RPBE ΔSCF on r2SCAN+rVV10 geometries predicts that an O atom (bonded to C and Si, and to Rh of the surface) of intact adsorbed SiMe3(OMe) on pristine rhodium (111) substrate (adsorbed at an areal density of 1.01/nm²) (remark: its lab check passed, but had no case like this) has an O 1s binding energy (referenced to the Fermi level, calibrated to one measured line) of 532.20 eV.